DFT results

According to PBE+D3, BaFe2Se3 (Pnma, #62) has a formation energy of -0.87 eV per atom.